r²SCAN+rVV10 run on CsMg2BiSe [Cmcm] finished: theoretical density = 4.70 g/cm3, formation energy with respect to competing phases = -9 meV atom⁻¹, cohesive energy = 2.92 eV/atom
r²SCAN run on Pb4Sn2SbAsO13 [C2] finished: theoretical density = 8.50 g/cm3, formation energy with respect to competing phases = 47 meV atom⁻¹, cohesive energy = 4.40 eV/atom
r²SCAN+U run on layered LiCrO2 [R-3m] finished: theoretical density = 4.33 g/cm3, formation energy with respect to competing phases = -139 meV atom⁻¹
r²SCAN run on Mg2ZnO3 [P-3m1] finished: theoretical density = 4.75 g/cm3, formation energy with respect to competing phases = 34 meV atom⁻¹, cohesive energy = 4.73 eV/atom
r²SCAN+rVV10 run on PaOs3B [Pm-3m] finished: theoretical density = 18.26 g/cm3, formation energy with respect to competing phases = 21 meV atom⁻¹, cohesive energy = 8.18 eV/atom, total DOS at the Fermi energy = 0.23 per eV per atom
r²SCAN run on Pt5P5HS5Cl2 [Pc] finished: theoretical density = 6.05 g/cm3, formation energy with respect to competing phases = 2 meV atom⁻¹, cohesive energy = 4.26 eV/atom
r²SCAN run on CsK6GaAs2 [C2/m] finished: theoretical density = 1.76 g/cm3, cohesive energy = 1.78 eV/atom
r²SCAN run on V3BeN [Cmcm] finished: theoretical density = 5.60 g/cm3, formation energy with respect to competing phases = -12 meV atom⁻¹, cohesive energy = 5.27 eV/atom, total DOS at the Fermi energy = 0.47 per eV per atom
r²SCAN run on Sr3Ti2Ge(BO3)6 [P-1] finished: theoretical density = 3.91 g/cm3, formation energy with respect to competing phases = 14 meV atom⁻¹, cohesive energy = 6.46 eV/atom
r²SCAN+rVV10 run on ordered Sb2Se2.5S0.5 [P21] finished: theoretical density = 5.35 g/cm3, formation energy with respect to competing phases = 34 meV atom⁻¹, cohesive energy = 3.04 eV/atom
r²SCAN run on Rb2Si2O5 [P42/nmc] finished: theoretical density = 3.13 g/cm3, formation energy with respect to competing phases = 35 meV atom⁻¹, cohesive energy = 5.48 eV/atom; vs experiment: Rb2Si2O5 (amorphous): density 3.275 g/cm³
r²SCAN run on Ru3OsSi4 [R3] finished: theoretical density = 9.58 g/cm3, formation energy with respect to competing phases = -2 meV atom⁻¹, cohesive energy = 6.30 eV/atom
r²SCAN run on ZnSc6S4 [Cmcm] finished: theoretical density = 3.71 g/cm3, formation energy with respect to competing phases = -9 meV atom⁻¹, cohesive energy = 5.04 eV/atom, total DOS at the Fermi energy = 0.59 per eV per atom
r²SCAN run on V3OsN [Pm-3m] finished: theoretical density = 10.02 g/cm3, formation energy with respect to competing phases = 173 meV atom⁻¹, cohesive energy = 6.02 eV/atom, total DOS at the Fermi energy = 0.68 per eV per atom
r²SCAN+rVV10 run on orthorhombic KAlO2 finished: theoretical density = 2.89 g/cm3, formation energy with respect to competing phases = -147 meV atom⁻¹, cohesive energy = 5.44 eV/atom
r²SCAN run on Hf2ReRh [Fm-3m] finished: theoretical density = 15.63 g/cm3, formation energy with respect to competing phases = 25 meV atom⁻¹, cohesive energy = 7.16 eV/atom, total DOS at the Fermi energy = 0.20 per eV per atom
r²SCAN+rVV10 run on TlSbTe2 [P21/c] finished: theoretical density = 7.10 g/cm3, formation energy with respect to competing phases = 32 meV atom⁻¹, cohesive energy = 2.73 eV/atom; vs experiment: TlSbTe2 (R-3m): density 7.34 g/cm³ (X-ray density)
r²SCAN+rVV10 run on PdV2Se6 [C2/m] finished: theoretical density = 6.21 g/cm3, formation energy with respect to competing phases = 51 meV atom⁻¹, cohesive energy = 4.02 eV/atom, total DOS at the Fermi energy = 0.25 per eV per atom
GGA-PBEsol run on Ta3Sn [Cmcm] finished: theoretical density = 14.60 g/cm3, formation energy with respect to competing phases = 91 meV atom⁻¹, total DOS at the Fermi energy = 0.47 per eV per atom
r²SCAN run on La4AlS3 [Pm-3m] finished: theoretical density = 5.15 g/cm3, total DOS at the Fermi energy = 0.297 per eV per atom
r²SCAN+rVV10 run on BaNiF6 [R-3m] finished: theoretical density = 4.88 g/cm3, formation energy with respect to competing phases = -177 meV atom⁻¹, cohesive energy = 4.34 eV/atom
r²SCAN run on BaMgZnS3 [Pmn21] finished: theoretical density = 3.50 g/cm3, formation energy with respect to competing phases = 130 meV atom⁻¹, cohesive energy = 3.92 eV/atom
r²SCAN run on HfW3 [Immm] finished: theoretical density = 17.90 g/cm3, formation energy with respect to competing phases = 176 meV atom⁻¹, cohesive energy = 7.52 eV/atom, total DOS at the Fermi energy = 0.68 per eV per atom
r²SCAN run on NaBa3Pd3Si20 [Pm-3n] finished: theoretical density = 3.97 g/cm3, formation energy with respect to competing phases = 26 meV atom⁻¹, cohesive energy = 4.45 eV/atom, total DOS at the Fermi energy = 0.48 per eV per atom